Computed values

The band of the bend of SiH bonded to two Ge (mixed with the bend of H bonded to two Si; the lower in wavenumber of 2 such; one mode per cell) at the reacting site after the step Cl* + H* → HCl(g) (with both atoms from the first of two neighbouring top atoms that aren't dimerised (SiH-Cl and SiH-H); each site atom also has an outer H) on otherwise H-covered Ge(001)-2×1, with its top layer of Si (A_cell = 2.6 nm²) was studied in r2SCAN+rVV10 (remark: the product may have lower forms), where its harmonic wavenumber equals 397 cm-1 and its harmonic wavenumber with D in place of H equals 285 cm-1.
An O atom (bonded to 4 In; 3.65 Å from the defect) at an O vacancy (charge +2; the missing O was bonded to 3 In; nearest metals In at 2.1 Å, In at 2.1 Å, In at 2.3 Å, In at 3.5 Å and In at 3.6 Å) in non-crystalline In₂O₃ was studied in r²SCAN (remark: such values missed their lab check; a learned potential made the glass; includes a lasting rearrangement of the glass), where its quadrupole coupling C_Q of ¹⁷O equals -2.06 MHz and its field-gradient asymmetry η equals 0.76.